Cr4Ba2As4N [#47], spins ferromagnetic / GGA-PBEsol / magnetic moment 0.7 μB/atom
BaVMnP2 [I-4m2], -1.5% biaxial strain in the (001) plane / GGA-PBEsol (remark: doubtful) / magnetic moment 0.2 μB/atom
Ba2VO3H [Immm] / BEEF-vdW / magnetic moment 0.0 μB/atom
YFeO3 [P4mm] / BEEF-vdW (remark: not the ground state) / magnetic moment 0.9 μB/atom
Ni4CoY2Si3 [#115], at 2 GPa / LDA / magnetic moment 0.2 μB/atom
TiMnO3 [R3c], -2.4% biaxial strain in the (0001) plane, other dimensions held / LDA / magnetic moment 0.0 μB/atom
Li2CrBr4 [C2/m], +1.6% biaxial strain in the (010) plane, other dimensions held / GGA-PBEsol / magnetic moment 0.0 μB/atom
CoPd2Zn [P4mm] / MVS / magnetic moment 0.5 μB/atom